Calculated properties

Within r2SCAN, an O atom (bonded to 2 In and 1 Ga; 3.05 Å from the defect) at an O vacancy (charge +2; the missing O was bonded to 2 In and 2 Zn; nearest metals Zn at 2.3 Å, In at 2.5 Å, Zn at 3.1 Å, Ga at 3.3 Å and In at 3.3 Å) in reduced-density amorphous InGaZnO4 (ρ = 5.24 g cm⁻³) (remark: not checked against measurements; a learned potential made the glass; without the cell's charged background, about 0.2 eV higher per unit of positive charge; with the core hole its sign may differ) is found to have an initial-state O 1s core-level binding energy shift relative to the O average in the defect-free film of 0.18 eV and an initial-state contribution to the O 1s binding energy shift, referenced to the same atom with no defect present of 0.15 eV.